Computed values

crystal, space group, functional, remark, formation energy [eV per atom]
ordered Hg0.25Mg0.75Te, Amm2, r2SCAN+SOC, doubtful: it includes the strain energy of another functional's geometry, -0.83